Calculated properties

Formula; Symmetry; Case; Theory; Remark; Result
α-cristobalite SiO2(101) with 4.9 single silanols per nm²; -; "reaction O-H* + O-Hf(NEtMe)3* → (O)2Hf(NEtMe)2* + HNEtMe (later ligand exchange; following O-H* + Hf(NEtMe)4 → O-Hf(NEtMe)3* + HNEtMe; the grafted Hf is bonded to one O and one OH of the surface), 1.63 nm² cell"; r2SCAN+rVV10; not checked against measurements; "reaction energy (to the separated products) -0.09 eV; reaction energy (to the separated products, at the best site found) -0.28 eV; reaction energy (to the adsorbed products, before desorption) -0.43 eV; desorption energy of the gaseous product 0.34 eV"
perovskite SrTiO3 with 2 N for O and 1 O vacancy in 4 formula units; -; lowest arrangement found, stress-free, space group P1, pseudocubic axes a ≤ b ≤ c; PBEsol; "the same calculation in r2SCAN+rVV10 missed its lab check; the cell is polar, so this may be a frozen ferroelectric's response; omits the quantum motion that keeps real SrTiO3 non-polar"; "soft-mode frequency along a 144 cm-1; soft-mode frequency along b 166 cm-1; soft-mode frequency along c 79 cm-1; soft-mode share of the ionic permittivity along a 0.11; soft-mode share of the ionic permittivity along b 0.22; soft-mode share of the ionic permittivity along c 0.32"
the gas-phase dissociative electron attachment e⁻ + In(CF3)3 → In(CF3)2 + CF3⁻; -; -; PBE0-D3(BJ)//ωB97X-D3(BJ); not checked against measurements; thermochemical threshold energy at 0 K 0.78 eV
YAl₃N₄; Cm; Ru-for-Al substitution (RuAl), an ordered alloy, on the 2a site with 4 N neighbours at a mean 1.95 Å; r²SCAN; -; "distance from the Ru atom to its nearest neighbour, N (charge +3) 1.85 Å; displacement of the Ru atom from the lattice site (charge +3) 0.15 Å; distance from the Ru atom to its nearest neighbour, N (charge +2) 1.91 Å; displacement of the Ru atom from the lattice site (charge +2) 0.20 Å; distance from the Ru atom to its nearest neighbour, N (charge +1) 1.95 Å; displacement of the Ru atom from the lattice site (charge +1) 0.17 Å"
OH-terminated amorphous InGaZnO₄ (6.9 OH nm⁻²); -; "surface Ga atom (bonded to 3 O, and to O of the adsorbate; 1.2 Å below the adsorbate-free surface's top heavy atom) beside reacted MeOH (split into CH3O (on Ga) and H (on O)), coverage 0.86 per nm²"; HSE06 ΔSCF on r2SCAN+rVV10 geometries; "its lab check passed, but had no case like this; one small patch, and a learned potential made the glass; the surface is metastable, as it has a lower form; its calibration, in a metal, may not carry over; other products may be lower"; core-level Ga 2p3/2 binding energy (from the vacuum level of the adsorbate-free surface, calibrated to one measured line) 1122.21 eV
gas-phase reaction AlCl2(OEt) → AlCl2(OH) + C2H4; -; -; ωB97M-V//PBE0-D3(BJ); not checked against measurements; "activation enthalpy at 298 K (one step) 258.5 kJ/mol; Gibbs energy of activation at 298 K and 1 bar (one step) 259 kJ/mol; Gibbs energy of activation at 500 K and 1 bar (one step) 259 kJ/mol; Gibbs energy of activation at 700 K and 1 bar (one step) 259 kJ/mol"
SiClI → SiI + Cl (gas phase); -; -; PBE0-D3(BJ)//ωB97X-D3(BJ); not checked against measurements; bond dissociation energy at 0 K 4.26 eV
gas-phase dissociative electron attachment e⁻ + AlMe(NHtBu) → AlMe + NHtBu⁻; -; -; B2GP-PLYP-D3(BJ)//ωB97X-D3(BJ); not checked against measurements; thermochemical threshold energy at 0 K 2.03 eV